Calculated properties

Ta₂NbRu (Fm3̄m) by DFT-r2SCAN → cell volume per atom 16.6 Å³/atom